Computed values

1. non-crystalline SiO2 carrying 4.1 OH per nm² of surface, Si atom (in F2Si; bonded to 2 F, and to 2 O of the surface) of the adsorbed product of the step O-H* + O-SiF3* → (O)2SiF2* + HF (earlier: SiF4 binds at O-H and loses F as HF), at a coverage of 0.69/nm²: r2SCAN ΔSCF on r2SCAN+rVV10 geometries (remark: not checked against measurements; one small patch, and a learned potential made the glass; the surface is metastable, as it has a lower form; the product may have lower forms) Si 2p3/2 binding energy shift relative to Si bonded to 4 F in gas-phase SiF4 -1.79 eV, Si 2p3/2 initial-state shift vs. Si bound to 4 F in SiF4(g) -0.41 eV, final-state term of ΔBE(Si 2p3/2) vs. gas-phase SiF4 (reference Si bonded to 4 F) -1.38 eV
2. a-InGaZnO (In:Ga:Zn = 2:1:3), O atom (of a hydroxyl; neighbours In at 2.20 Å (which has 5 O), Zn at 2.26 Å (5 O), In at 2.40 Å (6 O); H at 1.005 Å; 1.0 Å from the defect) at interstitial H (charge +1; as a hydroxyl; nearest metals In at 2.5 Å, In at 2.6 Å, Ga at 2.6 Å, Zn at 2.7 Å and In at 2.7 Å), spectral broadening 1 eV, measured ZnO peak used as the energy calibration standard: LAK with a full core hole on r2SCAN geometries (remark: not checked against measurements; a learned potential made the glass) peak absorption cross section at the oxygen K edge (1st peak out of 2) 0.78 Mb, σ_abs at O K-edge peak 2 of 2 1.49 Mb